PBEsol predicts that diffusion of interstitial Ga in 3C-silicon carbide (path: the lowest for long-range travel, charge +3) (remark: a rival form or path lies close; not checked against measurements) has an activation volume for migration (positive when the barrier increases with pressure) of 1.7 Å³, a biaxial strain sensitivity of the activation energy for migration, (001) plane, tension positive of -31 meV/%, a (∂Em/∂ε)_min over orientations, uniaxial stress along [110], tension positive of -56 meV/% and a max. dE_m/dε over orientations (uniaxial stress ∥ [110], tensile ε > 0) of 22 meV/%.